First-principles data

formula & symmetry & system & theory & remark & result & observed \\
\hline
Cs4Mg2Pb2As3P & Fmm2 & - & PET-MAD-S 1.6 (machine-learned potential) & - & volume 34.1 Å³ per atom & - \\
BeMgCd₂Te₄ & P4̄2m, no. 111 & -0.8% (001) biaxial strain & DFT-r2SCAN & - & volume 31.2 Å³ per atom & - \\
CaZn₂GeSi & I4̄m2, no. 119 & - & DFT-r2SCAN & - & volume 18.7 Å³ per atom & - \\
SrO3 & Aea2 & at 10 GPa & DFT-r2SCAN & - & static dielectric constant 9.0 & - \\
Pt4Te4SSe3 & Cm & - & rVV10 & - & volume 24.0 Å³ per atom & - \\
Cd₂Be₄S₅Se & R3m, no. 160 & - & DFT-PBEsol & - & formation energy -0.80 eV per atom & - \\
Al₂PAs & Pmc2₁, no. 26 & - & DFT-PBEsol & - & calculated band gap 1.57 eV & - \\
Ag₂Zn₃Al₃ & R32, no. 155 & - & DFT-PBEsol & without LO-TO splitting & highest zone-center phonon frequency 368 cm⁻¹ & - \\
Sr₂GeS₄ & P2₁/m, no. 11 & - & DFT-r2SCAN & - & formation energy -1.66 eV per atom & - \\
K₂ThBr₆ & P3̄1m, no. 162 & - & r2SCAN+D3(BJ) & - & formation energy -2.18 eV per atom & - \\
InBiTe₂ & R3m, no. 160 & - & DFT (LDA) & - & formation energy -0.18 eV per atom & - \\
GaAlP₂ & P4̄m2, no. 115 & +0.5% (001) biaxial strain & DFT-r2SCAN & - & energy relative to the unstrained cell 0.433 meV/atom; mean in-plane stress, positive in tension 0.733 GPa & - \\
BePbN2 & I-42d & - & DFT-PBEsol & - & volume 11.8 Å³ per atom & - \\
HgO & P6₃mc, no. 186 & - & DFT-PBEsol & - & density 10.45 g/cm³; mean distance to the nearest neighbour 2.221 Å; lattice constant a 3.801 Å; lattice constant c 5.499 Å; mean distance from the Hg site to its 4 nearest neighbours 2.268 Å & HgO (montroydite, Pnma): density 11.1 g/cm³ \\
Mg₃HgS₄ & P4̄3m, no. 215 & - & DFT-r2SCAN & without LO-TO splitting & highest zone-center phonon frequency 348 cm⁻¹ & - \\
CaHgIn₂F₁₀ & P1̄, no. 2 & - & DFT-PBEsol & - & mean electron effective mass 0.56 electron masses & - \\